## hexafluoroacetylacetone (enol) adsorbed on α-cristobalite SiO2(101) with 4.9 single silanols per nm², coverage 0.61 per nm², intact
ωB97M-V//r2SCAN+rVV10 results
remark: the same calculation in r2SCAN+rVV10 missed its lab check
adsorption energy (negative if bound): -0.74 eV